First-principles data

an O vacancy near the interface of SiO2 on Si(111), 0.6 Å into the amorphous SiO2 from interface 1, at a site bonded to 2 Si; HSE06 (remark: one site in one model; shallow levels aren't counted); stable charge state throughout the Si band gap: 0.00 e